MACE-MPA-0 (machine-learned potential) gives substitutional Cl on the S site (next to 4 Cd) in ordered Cd0.5Hg0.5S (P3m1, trigonal) (sublattice concentration 1/16) a ΔE_sub of -0.41 eV.
HISS predicts that ordered Mg0.2Cd0.8O (I4/mmm, tetragonal) has a calculated lowest direct band-gap energy E_dir of 3.273 eV.
rVV10 predicts that manganese disulfide (MnS2) (R-3m, rhombohedral) has a magnetic moment per atom of 0.99 μB per atom.
PBEsol gives substitutional Pb on the Bi site (site 2 of 3) in Ag1 Bi3 Br2 O4 (Amm2, orthorhombic) (sublattice concentration 1/9) (remark: doubtful: it relaxed to a cell whose proportions differ from the given one's by over 8%) a ΔE_sub of 1.04 eV.
PBEsol gives a neutral Au-on-Pd antisite defect (site 2 of 5) in Au1 Nb1 Pd14 (P4/mmm, tetragonal) (32-site supercell, all Δμ = 0 relative to the elemental phases) a formation enthalpy of -0.24 eV.
HSE06 gives a (010)-oriented Ni2 Sn1 Y2 surface (Immm, orthorhombic) (11.1 Å thick) an average DOS within approximately ±0.2 eV of the Fermi level of 0.479 states/eV per atom.
rev-vdW-DF2 predicts that substitutional Ni on the Cu site in Cu1 Ga1 Hg2 Te4 (I-42m, tetragonal) (sublattice concentration 1/4) (remark: doubtful: it includes the strain energy of another functional's geometry) has a ΔE_sub of 0.48 eV.
PBEsol gives a (100)-oriented As1 Ba1 Bi1 Cu1 surface (P4/nmm, tetragonal) (8.7 Å thick) a mean nearest-neighbor separation of 2.733 Å, a slab thickness between the outermost nuclei of 6.691 Å and a separation of the closest pair of atoms of 2.330 Å.
r2SCAN gives a (11-20)-oriented Cs1 Rb1 Se4 Y2 surface (P-6m2, hexagonal) (4.2 Å thick) an electron affinity (EA) of 2.18 eV.
GAM gives ordered Hf0.5Zr1.5N (Cmmm, orthorhombic) an average DOS within approximately ±0.4 eV of the Fermi level of 0.458 states/eV per atom.
r2SCAN gives Ag1 Cu1 Ni2 Sn2 (Amm2, orthorhombic) a unit-cell edge length a of 4.213 Å, a lattice parameter b of 5.556 Å, a unit-cell edge length c of 8.872 Å, a D_calc of 8.415 g cm⁻³, a mean nearest-neighbor separation of 2.534 Å and an avg. distance from Sn to its 6 NNs of 2.644 Å.
r2SCAN+rVV10 predicts that a neutral Zr-on-Ni antisite defect (site 1 of 2) in Ni2 O6 Sn1 Zr1 (R3, rhombohedral) (40-atom simulation cell) (remark: not the ground state) has a calculated widest gap in the density of states around EF of 1.993 eV and a calculated energy gap between occupied and unoccupied states of 0.000 eV.
PBEsol+D3(BJ) gives a (110) film of Ag1 Au1 Ca1 Sr1 (thickness ≈ 8 Å, Cu substituted for the outermost Ag) an electron work function of 2.69 eV.
rVV10 gives a neutral Se vacancy (site 1 of 5) in Ta2W2S3Se5 (P3m1) (48-atom cell) an average DOS within approximately ±0.4 eV of the Fermi level of 0.399 states/eV per atom.
r2SCAN gives a neutral Ru monovacancy in Ru1 V2 (I4/mmm, tetragonal) (27-atom simulation cell) an average DOS within approximately ±0.4 eV of the Fermi level of 0.808 states/eV per atom.
LDA gives the (100) surface of Tl2CdGeS4 (I-42m) (11.5 Å film) (remark: doubtful: it includes the strain energy of another functional's geometry) a surface energy γ of 0.30 J/m^2.
r2SCAN gives substitutional Ni on the Ir site in In1 Ir1 Rh1 Zr1 (I-4m2, tetragonal) (sublattice concentration 1/8) an average DOS within approximately ±0.4 eV of the Fermi level of 0.354 states/eV per atom.
PET-MAD-S 1.6 (machine-learned potential) gives N5 Nb1 V3 (Cm, monoclinic) a volume of 9.9 Å³ per atom.
vdW-DF2 gives substitutional Mg on the Zn site in Cd1 Hg2 Te4 Zn1 (P-42m, tetragonal) (sublattice concentration 1/4) a calculated energy gap between occupied and unoccupied states of 0.000 eV.
r2SCAN predicts that substitutional Bi on the Pd site in O6 Pd1 Pt2 Sr1 (Cmmm, orthorhombic) (sublattice concentration 1/4) has a ΔE_sub of 0.12 eV.
PBEsol gives substitutional Pb on the In site in As1 Ga1 In1 Sb1 (P3m1, trigonal) (sublattice concentration 1/9) (remark: doubtful) a ΔE_sub of 0.99 eV.
r2SCAN predicts that F1 O4 Rb1 Se1 (P-1, triclinic) has a calculated band-gap energy of 3.61 eV.
r2SCAN gives Mg11 Pt1 Sr1 (C2/m, monoclinic) an average DOS within approximately ±0.4 eV of the Fermi level of 0.464 states/eV per atom.
HSE06 predicts that MgZn5S3Se3 (Cm) has a unit-cell edge length a of 14.65 Å, a lattice parameter b of 3.960 Å and a unit-cell edge length c of 9.438 Å.
r2SCAN gives Sr2Pb2S2TeSe (Pm) a volume of 30.3 Å³ per atom.
PBEsol+DMFT gives a sheet of Rh1 Sb1 Se4 (C2/m, monoclinic) (2L) a maximum long-time d-shell magnetic moment in the paramagnetic phase of 0.011 Bohr magnetons and a largest instantaneous d-electron local moment of 1.200 Bohr magnetons.
PBEsol+DMFT gives Co2 Fe6 Ni2 Pd1 Pt1 (Cm, monoclinic) a maximum long-time d-shell magnetic moment in the paramagnetic phase of 2.322 Bohr magnetons and a largest instantaneous d-electron local moment of 2.643 Bohr magnetons.
PBEsol gives Nb substituting for Ge in rutile GeO2 (P42/mnm) (1 in 16) a ΔE_sub of -1.80 eV.
DD-r2SCANH predicts that substitutional Ta on the Zn site in wurtzite zinc(II) selenide (12.5% Ta-doped) has a calculated widest gap in the density of states around EF of 1.200 eV, a total magnetic moment per cell of 3 Bohr magnetons and a largest on-site spin moment of 1.591 Bohr magnetons. As measured, undoped ZnSe (wurtzite, P63mc) has a band gap of 2.8 eV (0 K, direct).
SOGGA gives a neutral In monovacancy in In2 Ni9 Sb1 (P4/mmm, tetragonal) (48-atom simulation cell) an average DOS within approximately ±0.4 eV of the Fermi level of 1.127 states/eV per atom, a spin polarisation of the electronic states near the Fermi level of -21.71 %, a total magnetic moment per cell of 5.96 Bohr magnetons and a largest on-site spin moment of 0.401 Bohr magnetons.
HSE06 predicts that a neutral Au monovacancy in Au1 Ga1 Se2 (Cc, monoclinic) (32-site supercell, all Δμ = 0 relative to the elemental phases) (remark: doubtful: it includes the strain energy of another functional's geometry) has a formation enthalpy of 1.02 eV.
vdW-DF gives a (0001)-oriented Al4 Co2 Ir1 surface (R-3m, rhombohedral) (12.9 Å thick) an average DOS within approximately ±0.2 eV of the Fermi level of 0.637 states/eV per atom.